PBE+D3(BJ) predicts that LiAu2SbI6 [P4/m] (remark: doubtful: the gap is so narrow that the bands may be crossed or inverted) has a calculated Eg (direct) of 0.029 eV.

GGA-PBE gives the sodium lanthanum zirconium oxide NaLaZr₂O₆ [I4̄2m, tetragonal] (+1.5% (001) biaxial strain) a strain perpendicular to the (001) plane of -0.860 %.